| Compound | Symmetry | Case | Theory | Remark | Result |
|---|---|---|---|---|---|
| ordered Zr0.5Ti0.5Si | Pmn21, No. 31 | [010] axis strained uniaxially by -1.5% | PBEsol | - | E_strain 2.051 meV per atom; uniaxial stress σ (positive in tension) -2.742 GPa |
| rock-salt TiN | Fm-3m | +1.5% uniaxial strain along [110], other dimensions held | LDA | without LO-TO splitting | highest phonon wavenumber at q = 0 (without LO–TO splitting) 551 cm^-1 |
| HfGeO4 | P2/c | - | rSCAN | - | CBM effective mass 0.83 m0 |
| W3MoS3Se5 | P3m1 | -3% uniaxial strain along [11-20] | HSE06@PBE | - | calculated smallest direct gap 2.093 eV |
| Gd2Ru2Ga | Cmce, No. 64 | - | PBE+U | - | largest atomic spin magnetic moment 6.940 Bohr magnetons |
| ordered Ge0.125Si0.875 | P-43m, No. 215 | under uniaxial strain of +2% in the [111] direction, other dimensions fixed | GFN1-xTB (tight binding) | without LO-TO splitting | highest phonon wavenumber at q = 0 (without LO–TO splitting) 426 cm^-1 |
| Ba2FeNbO6 (barium iron niobate) | P4/mmm, No. 123 | - | PBEsol | not the ground state | average volume per atom 13.0 Å^3/atom |
| ScTaO4 (scandium tantalate) | P-4m2, No. 115 | - | PBE | - | calculated E_gap 2.62 eV |
| RuNi3Ge3Si | Pm, No. 6 | ε_biax = +1.2% in the (001) plane | r2SCAN+rVV10 | - | DOS within ~0.2 eV of E_F 0.254 states/eV per atom |
| ordered W0.5Mo0.5Co3 | P-6m2, No. 187 | ε_biax = -1% in the (0001) plane | PET-OMat-S (machine-learned potential) | - | E_strain 3.813 meV per atom; mean biaxial stress (tension positive) -5.531 GPa |
| ordered SnS0.5Te0.5 | Pm, No. 6 | lattice fixed to that of Ge2STe | PBE | - | DOS within ~0.2 eV of E_F 0.139 states/eV per atom |
| Li2TaNbO6 | R-3, No. 148 | [11-20] axis strained uniaxially by +1.5% | RPBE | - | calculated smallest direct gap 2.882 eV |